Q: What does HISS + one-dimensional multiphonon theory with HSE06 coupling give for the magnesium-hydrogen pair (Mg_Si–H_i) in beta-silicon nitride in P63/m (net magnetization 1 μB (q = 0), 0 μB (q = -1), metastable geometry for q = 0) (remark: from an extrapolated curve; near or past the s-wave limit, so it only shows fast capture; such values missed their lab check badly, and real capture can be far faster)?
A: The hole capture cross section by direct multiphonon emission at 300 K for the defect in charge state -1 is 3.2e-12 cm².

Q: What does binary-encounter-Bethe (BEB) theory on G0W0 levels//ωB97X-D3(BJ) give for gaseous ZnEt(iBu) (name: ethyl(isobutyl)zinc) (remark: not checked against measurements)?
A: The total EI cross section (70 eV) is 21.1 Å², the total EI cross section (100 eV) is 20.6 Å², the total EI cross section (200 eV) is 16.7 Å², the total EI cross section (500 eV) is 10.2 Å² and the total EI cross section (1000 eV) is 6.31 Å².

Task: estimate the harmonic transition-state theory on RPBE//rev-vdW-DF2 result for the reaction Ru(dmbd)(CO)3* → Ru(CH3C(CH2)C(CH2)CH2)(CO)3* + H* on Al-terminated RuAl(100) precovered with 4.3 C2H5 per nm² (1.61 nm² cell, dmbd: 2,3-dimethylbutadiene) (remark: may be too fast, as any rise to the separated fragments isn't counted; the reactant is unbound in this method, so this means little).
Answer: log10 k_fwd (s⁻¹) at 200 °C -27.5, log10 k_fwd (s⁻¹) at 300 °C -20.9 and log10 k_fwd (s⁻¹) at 400 °C -16.2

Q: What does CCSD(T)//PBE0-D3(BJ) give for the gas-phase reaction Cu(iPr-amd) → Cu + iPr-amd (iPr-amd: N,N'-diisopropylacetamidinate) (remark: not checked against measurements; the program warned about an electronic state)?
A: The molar reaction enthalpy at 298 K is 293.4 kJ/mol.

Q: What does DFT (r2SCAN) give for a Zn atom (bonded to 4 O at 1.88 to 2.04 Å) in non-crystalline In–Ga–Zn oxide with [In]:[Ga]:[Zn] = 1:3:6 (pristine structure from quench run 5) (remark: such values missed their lab check; a learned potential made the glass)?
A: The QCC C_Q for Zn-67 is -20.7 MHz and the asymmetry η_Q of the quadrupole coupling tensor is 0.70.

Q: What does DFT (r2SCAN) give for the magnesium-magnesium pair (Mg_Al–Mg_Al) in corundum (alumina) (lowest-energy structure taken separately for each charge) (remark: the supercell may bias an open shell's anisotropy; not checked against measurements)?
A: The P_min (q = 0), lowest principal value of the elastic dipole tensor P_ij (P > 0 for expansion) is 9.9 eV, the median of the three elastic dipole tensor eigenvalues for the defect with charge 0 (positive when the crystal tends to expand) is 16.7 eV and the elastic dipole tensor, max. principal value (q = 0, > 0 for expansion) is 18.7 eV.

Task: estimate the PBE0-D3(BJ)//ωB97X-D3(BJ) result for the gas-phase dissociation Mg(OH)(acac) → Mg(acac) + OH (acac: acetylacetonato) (remark: not checked against measurements).
Answer: bond dissociation energy at 0 K 4.66 eV

Task: estimate the rev-vdW-DF2 result for an ordered monolayer of the phosphonic acid C11H26NO3P (R-PO(OH)2 → RPO3H* + H*, R = 11-aminoundecyl, H* on a surface anion) on bare rutile TiO2(110) (3.49 molecules per nm², 2 per cell) (remark: this kind of calculation missed its lab check; sensitive to the slab's thickness; such changes were mostly too negative; protons moved, so the layer isn't quite the equation's product).
Answer: Φ_coated − Φ_uncoated (step in E_vac at zero band bending) -2.30 eV

Task: estimate the HSE06 ΔSCF on r2SCAN geometries result for the arsenic-silicon pair (As_Ge–Si_Ge) in tetragonal germanium dioxide (charge +1, atom: As with 6 O at 1.83 to 1.86 Å, part of the defect) (remark: such values missed their lab check).
Answer: As 3d binding energy minus that of arsenic substituting for germanium in charge state +1 -0.03 eV

Q: What does ωB97M-V/SMD//B3LYP-D4 give for the cleavage of the Ge–Si bond by aqueous OH⁻ in the Ge(SiH3)(OH)2-SiH3 cluster model of SiGe (2 added explicit waters, c(etchant) = 1 mol/L, along the associative path) (remark: this method missed its lab check)?
A: The Gibbs free energy of the product complex relative to the separated reactants at 25 °C is -30.6 kJ/mol.

Task: estimate the hybrid DFT (HSE06) result for the nitrogen-silicon pair (N_O–Si_Zr) in monoclinic zirconia (charge +2, spin 1/2, on the O site with 3 Zr at a mean 2.09 Å, about C1 symmetry, nucleus: O with 3 Zr at 2.05 to 2.13 Å, 2.66 Å from the atom with the most spin).
Answer: integrated p spin density inside the atomic PAW sphere 0.013 electrons

Q: What does DFT (PBEsol) give for Mn substituting for Al at the coincidence interface of RuAl(110) with O-terminated α-quartz SiO2(0001) (one solute atom per 1.26 nm², matched at 10:6 surface cells, rotated by 0°, SiO2 strained by 1.1% and -1%) (remark: not checked against measurements; an idealized interface, with no sites tried inside the SiO2; the partner has distorted; the interface was relaxed in a higher electronic state)?
A: The min E_seg vs. substitutional solute in bulk RuAl (E_seg < 0: segregation favored) is 0.51 eV.

Task: estimate the ωB97M-V/C-PCM//B3LYP-D4 result for water-induced Si–O bond scission in aqueous Si(OSiH3)F2-OSiH3 (a molecular model of SiO2) (cluster-continuum, 1 added explicit waters, pure H2O, addition–elimination via an adduct) (remark: this method missed its lab check).
Answer: Gibbs free energy of activation ΔG‡ at 25 °C for the greatest climb from the reactants or any previously reached minimum 78.2 kJ/mol and log10 k (Eyring, per bond, k in s⁻¹, 25 °C, pure water) -0.9

Q: What does PBEsol on HSE06 geometries give for an O vacancy (charge +2; 1.2 Å into the amorphous Al2O3 from the interface; nearest its centre are O at 1.6 Å, Al at 2.0 Å and O at 2.6 Å) in a stack of Al2O3 on InGa3Zn2O8 (both amorphous) (remark: atoms' shifts narrowly missed their lab check; one small model of the interface; includes a wider rearrangement of the stack; atoms move off their sites)?
A: The defect-induced O 1s core-level binding energy shift (initial-state approximation, single atom at 3.0 Å from the defect centre, lower-valued of 2 groups there) is 0.05 eV, the initial-state contribution to the defect-induced O 1s binding-energy shift ΔE_B of an individual atom 3.0 Å from the defect center (algebraically higher of 2 distinct shifts at that distance) is 0.24 eV, the defect-induced initial-state Zn 2p core-level shift for one atom 3.0 Å from the defect center is 0.04 eV, the defect-induced initial-state Al 2p core-level shift for one atom 3.1 Å from the defect center is 0.30 eV, the defect-induced initial-state O 1s core-level shift for one atom 3.1 Å from the defect center is 0.34 eV and the defect-induced initial-state O 1s core-level shift for one atom 3.2 Å from the defect center is 0.95 eV.

Q: What does DFT (r2SCAN) give for an O atom (bonded to 2 In and 1 Zn; 2.42 Å from the defect) at an O vacancy holding one H (charge +1; as H on metal; the missing O was bonded to 1 Ga and 3 Zn; nearest metals Ga at 1.8 Å, Zn at 2.1 Å, Zn at 2.4 Å, Zn at 2.5 Å and In at 3.2 Å) in non-crystalline In–Ga–Zn oxide with [In]:[Ga]:[Zn] = 3:2:1 (remark: such values missed their lab check; a learned potential made the glass)?
A: The ¹⁷O NMR quadrupolar coupling parameter C_Q is 4.61 MHz and the asymmetry η_Q of the quadrupole coupling tensor is 0.41.

Q: What does transition-state theory on r2SCAN+rVV10 give for the etch step (*O)3SiCl + Cl2(g) → (*O)2SiCl2 + *OCl (Cl2 breaking the Si-O back bond) on α-cristobalite SiO2(101) slab terminated with Cl at an areal density of 4.9 nm⁻² (1.63 nm² surface cell) (remark: this method missed its lab check on barriers; a lower path may exist)?
A: The log10 of the forward rate per vacant site (s⁻¹) from the gas at a reactant partial pressure of 1 Torr and 25 °C is -44.8, the log10 of the forward rate per vacant site (s⁻¹) from the gas at a reactant partial pressure of 1 Torr and 250 °C is -24.8, the log10 of the forward rate per vacant site (s⁻¹) from the gas at a reactant partial pressure of 1 Torr and 600 °C is -14.0, the common logarithm of the rate coefficient in s⁻¹ for crossing the barrier from the adsorbed state at 25 °C is -39.1, the common logarithm of the rate coefficient in s⁻¹ for crossing the barrier from the adsorbed state at 250 °C is -17.5 and the common logarithm of the rate coefficient in s⁻¹ for crossing the barrier from the adsorbed state at 600 °C is -6.1.